Computed values

compound & space group & case & functional & result \\
\hline
8H-zinc sulfide & - & uniaxial strain ε = +1.5% along [0001] & PBE & ΔE vs. the undeformed cell 1.426 meV atom⁻¹; stress along the uniaxial loading direction (positive for tension) 1.715 GPa \\
Ge5Si & P3m1 & -1% biaxial strain in the (0001) plane & GFN1-xTB (tight binding) & lowest zone-centre optic mode frequency (negative when imaginary) 47.55 cm⁻¹ \\